First-principles data

TiZr$_2$TaSi$_4$ [Pmm2, #25], uniaxial strain ∥ [010]: +2.4% by RPBE → mean density of states in a window of roughly ±0.2 eV centred on E$_F$ 0.529 states/eV per atom
Ti2PtNiSi4 [Pm] by PW91 → mean density of states in a window of roughly ±0.2 eV centred on E$_F$ 0.378 states/eV per atom
Ga$_2$NP [P$\bar{3}$m1, #164] by TPSS → mean density of states in a window of roughly ±0.2 eV centred on E$_F$ 0.332 states/eV per atom, Fermi-surface average of v$_F$ 8.950 10⁵ m/s
Ca$_2$TiFeO$_6$ [P4/mmm, #123] by WC → mean density of states in a window of roughly ±0.2 eV centred on E$_F$ 0.176 states/eV per atom, spin polarization P close to the Fermi level -56.12 %, maximum atom-resolved spin moment 2.660 μ_B